r2SCAN run on C-substituted BAs (F-43m, As-site dopant fraction 6.25%, dopant concentration 2.3×10²¹ cm⁻³), periodic neutral impurities, r2SCAN lattice of the undoped host (remark: the same calculation in HSE06 missed its lab check) finished: effect of spin-orbit interaction on the optical effective mass m*_opt (pure host, rigid bands, equal hole count) = 6 %
r2SCAN run on Mg-doped SiGe (F-43m, 7.3×10²⁰ cm⁻³, 3.12% of Si sites substituted), ordered-alloy model, periodic arrangement of neutral dopant atoms, cell size and shape as in the undoped r2SCAN bulk (remark: the same calculation in HSE06 missed its lab check) finished: effect of spin-orbit interaction on the optical effective mass m*_opt (pure host, rigid bands, equal hole count) = 5 %
r2SCAN run on SnO2:I (P42/mnm, 2.08% of the O sublattice, [I] = 1.1×10²¹ cm⁻³), periodic array of neutral dopants, at the undoped r2SCAN lattice, site symmetry m (remark: the same calculation in HSE06 missed its lab check; another form is close in energy, and other methods may prefer it) finished: relative change in optical effective mass due to spin-orbit coupling for the undoped host with rigid bands at the same electron density = 0.0 %
r2SCAN run on Si3Ge (P-4m2) with Bi on 1.04% of the Si sites (3.8×10²⁰ cm⁻³), ordered alloy, periodic array of neutral dopants, site beside 2 Si and 2 Ge, at the undoped r2SCAN lattice, site symmetry mm2 (remark: the same calculation in HSE06 missed its lab check; another form is close in energy, and other methods may prefer it) finished: relative change in optical effective mass due to spin-orbit coupling for the undoped host with rigid bands at the same electron density = 0.0 %
r2SCAN on r2SCAN+rVV10 geometries run on Hf-doped 2H-WSe2 (P63/mmc) with 4.17% of W sites substituted (6.7×10²⁰ cm⁻³), layered bulk, ordered array of neutral dopants, undoped r2SCAN+rVV10 cell (remark: the same calculation in HSE06 missed its lab check) finished: effect of spin-orbit interaction on the optical effective mass m*_opt (pure host, rigid bands, equal hole count) = 2 %
r2SCAN on r2SCAN+rVV10 geometries run on As-doped 2H-MoS2 (P63/mmc) with 1.56% of S sites substituted (5.8×10²⁰ cm⁻³), layered bulk, ordered array of neutral dopants, undoped r2SCAN+rVV10 cell (remark: the same calculation in HSE06 missed its lab check) finished: effect of spin-orbit interaction on the optical effective mass m*_opt (pure host, rigid bands, equal hole count) = 0.0 %